Calculated properties

We ran HSE06+D3 on C7H8Cl2O4 (space group C2, monoclinic) (at 4 GPa) and found that its CBM effective mass is 3.80 mₑ. We ran DFT-LDA on O11Sc2Si4 (space group P-1, triclinic) ([100] axis strained uniaxially by -0.8%) and found that its CBM effective mass is 1.84 mₑ. We ran DFT (PBEsol) on chalcopyrite As2SiZn (remark: doubtful) and found that its CBM effective mass is 0.34 mₑ. We ran SCAN on Sc3GaAl2N6 (scandium gallium aluminum nitride) (space group Cm, monoclinic) ([001] axis strained uniaxially by +0.8%) and found that its CBM effective mass is 0.80 mₑ. We ran WC on CaC2 (space group I4/mmm) (-3.6% biaxial strain in the (110) plane) (remark: doubtful) and found that its CBM effective mass is 0.39 mₑ. When Al2B2GaN5 (space group I-4m2, tetragonal) is calculated with mBJ, the CBM effective mass is 0.46 mₑ. We ran mBEEF on H4Si (space group C2/c, monoclinic) and found that its CBM effective mass is 0.70 mₑ. We ran r2SCAN meta-GGA on GeMg2P4Sn (space group I-4, tetragonal) (remark: doubtful) and found that its CBM effective mass is 0.45 mₑ. When Cu4CdHgBr8 (space group Amm2) is calculated with DFT-LDA (remark: doubtful: the gap is so narrow that the bands may be inverted), the CBM effective mass is 0.12 mₑ. When CuGaCl4 (copper gallium chloride) (space group I-4, tetragonal) is calculated with HSE06 hybrid DFT, the CBM effective mass is 0.53 mₑ. We ran rev-vdW-DF2 on Au2GeSe3 (space group Cmc2_1, orthorhombic) (+0.75% (100) biaxial strain) and found that its CBM effective mass is 0.30 mₑ. When Ag6O6S (space group R-3, rhombohedral) is calculated with EV93 (remark: doubtful: the gap is so narrow that the bands may be inverted), the CBM effective mass is 1.03 mₑ. We ran r2SCAN meta-GGA on BeCd4S5 (beryllium cadmium sulfide) (space group I-4, tetragonal) (+1.5% (001) biaxial strain) and found that its CBM effective mass is 0.19 mₑ. We ran r2SCAN meta-GGA on Na2LiAu3C6 (sodium lithium gold carbide) (space group R32, rhombohedral) and found that its CBM effective mass is 0.30 mₑ. We ran r2SCAN+D3(BJ) on C8H32N4O16P4 (space group I-4, tetragonal) (at 1 GPa) and found that its CBM effective mass is 1.08 mₑ. When dimorphite (As4S3) (-1% (001) biaxial strain) is calculated with SCAN, the CBM effective mass is 1.08 mₑ. When Ca3GeO5 (space group P-43m, cubic) (under biaxial strain of -1.5% in the (001) plane, other dimensions fixed) is calculated with vdW-DF2, the CBM effective mass is 0.43 mₑ. We ran r2SCAN meta-GGA on Sr3Ca3HfO8 (strontium calcium hafnium oxide) (space group C2/m, monoclinic) ([001] axis strained uniaxially by +2%) and found that its CBM effective mass is 0.65 mₑ. When C8H12S4 (space group P-1, triclinic) (at 3 GPa) is calculated with r2SCAN+D4, the CBM effective mass is 1.74 mₑ. We ran SOGGA11 on C6H18Cr2N12 (space group R-3, rhombohedral) (remark: doubtful) and found that its CBM effective mass is 8.18 mₑ. We ran DFT (PBEsol) on NaZn2AlSe4 (sodium zinc aluminum selenide) (space group P1, triclinic) and found that its CBM effective mass is 0.14 mₑ. We ran HSE06 hybrid DFT on ScInSe3 (scandium indium selenide) (space group P2/m, monoclinic) and found that its CBM effective mass is 0.32 mₑ. When CSe2 (space group Pbcn, orthorhombic) is calculated with DFT-LDA (remark: doubtful), the CBM effective mass is 1.40 mₑ. We ran HSE06 hybrid DFT on C8H32B6CrO2 (space group P2_1/c, monoclinic) (at 4.5 GPa) (remark: not the ground state; doubtful: the run may have ended in a false, metastable or unconverged electronic or spin state) and found that its CBM effective mass is 5.01 mₑ. When AsAu3H3La3P2 (space group R3, rhombohedral) is calculated with DFT (PBEsol) (remark: doubtful: the gap is so narrow that the bands may be inverted), the CBM effective mass is 0.62 mₑ. When Cl2FLa (space group R3m, rhombohedral) is calculated with rev-vdW-DF2, the CBM effective mass is 2.12 mₑ. We ran MVS on RbPbP (rubidium lead phosphide) (space group P6_3mc, hexagonal) and found that its CBM effective mass is 0.17 mₑ. When C4H6N2S2Sn (space group Pmmn, orthorhombic) (at 2 GPa) is calculated with HSE06+D3, the CBM effective mass is 0.90 mₑ. When ClEuF (space group P4/nmm, tetragonal) is calculated with DFT (PBEsol), the CBM effective mass is 0.98 mₑ. We ran DFT (PBEsol) on FrRbMnF5 (francium rubidium manganese fluoride) (space group Pmmm, orthorhombic) (remark: doubtful) and found that its CBM effective mass is 8.29 mₑ. We ran r2SCAN meta-GGA on Ba4Ge2N4Br2ICl (space group P1) and found that its CBM effective mass is 0.46 mₑ. We ran HSE06 hybrid DFT on tetragonal scheelite BiVO4 (space group I41/a) (-3% uniaxial strain along [001]) and found that its CBM effective mass is 1.09 mₑ.